| compound | symmetry | method | mean distance from Sb to its 4 nearest neighbours [Å] | mean distance from Bi to its 4 nearest neighbours [Å] |
|---|---|---|---|---|
| Ir2BiSbP2 | P21, #4 | r²SCAN | 2.680 | 2.718 |